First-principles data

- an O vacancy holding one H in amorphous In-W oxide (In:W = 14:1): DD-PBE0 (remark: a learned potential made the glass; not checked against measurements; only 4 of 12 sites gave a value) site-to-site standard deviation of the H incorporation energy into the vacancy from H$_2$ gas, per H, q = 0 (empty) and q = +1 (filled), E$_F$ at the CBM 0.45 eV
- single hydrogen atom at an oxygen vacancy site in amorphous Al-Sn-Zn oxide, cation ratio Al:Sn:Zn = 1:2:4: HISS (remark: a learned potential made the glass; not checked against measurements) site-to-site standard deviation of the H incorporation energy into the vacancy from H$_2$ gas, per H, q = 0 (empty) and q = +1 (filled), E$_F$ at the CBM 0.47 eV, site-to-site standard deviation of the H incorporation energy into the vacancy from H$_2$ gas, per H, q = +2 (empty) and q = +1 (filled), E$_F$ at the CBM 0.31 eV